Nb-Ni compound NbNi2 in I4/mmm, no. 139, (001)-oriented surface, slab thickness = 7.8 Å by PBEsol → electronic DOS in a window of about ±0.2 eV centered on the Fermi energy 1.022 states/eV per atom
AuAg2SiSe4(100) in I-42m, no. 121, slab thickness = 8.7 Å by HSE06 → electronic DOS in a window of about ±0.2 eV centered on the Fermi energy 0.255 states/eV per atom
Mg-Sn compound Mg2Sn5 in P4/mbm, no. 127, (101)-oriented surface, slab thickness = 7.7 Å by r2SCAN → electronic DOS in a window of about ±0.2 eV centered on the Fermi energy 0.411 states/eV per atom
molybdenum arsenide MoAs2 in Cmc2_1, no. 36, (110)-oriented surface, slab thickness = 9.3 Å by r2SCAN → electronic DOS in a window of about ±0.2 eV centered on the Fermi energy 0.600 states/eV per atom
Hf2TiMoN2 in Amm2, (010) surface, 3.7 Å film by optB88-vdW → electronic DOS in a window of about ±0.2 eV centered on the Fermi energy 1.095 states/eV per atom
hafnium molybdenum germanide HfMoGe in Pnma, no. 62, (100)-oriented surface, slab thickness = 7.0 Å by r2SCAN → electronic DOS in a window of about ±0.2 eV centered on the Fermi energy 0.716 states/eV per atom
yttrium copper silicide YCu2Si2, (100) thin film, ca. 8 Å thick, outermost copper exchanged for nickel by HSE06 → electronic DOS in a window of about ±0.2 eV centered on the Fermi energy 0.534 states/eV per atom
Sc-Zr-Zn compound ScZrZn2 in Cmcm, no. 63, (010)-oriented surface, slab thickness = 9.3 Å by LDA → electronic DOS in a window of about ±0.2 eV centered on the Fermi energy 1.095 states/eV per atom